Simulation summary

HSE06 in a strained film (on r2SCAN+rVV10's cells) predicts that NiTa2S5 (Cmcm) has a HSE06 gap's change for 1% of stretch in the plane of 264 meV.